r2SCAN on HSE06 geometries predicts that the Rh_Hf defect in baddeleyite-type hafnium oxide (charge +1, spin 1, about C1 symmetry, nucleus: O with 1 Rh at 2.09 Å and 3 Hf at 2.17 to 2.30 Å, 2.09 Å from the atom with the most spin) has a ¹⁷O quadrupole coupling constant of -4.20 MHz and a ∫(ρ↑ − ρ↓) dV over the atom's Voronoi cell of 0.021 electrons.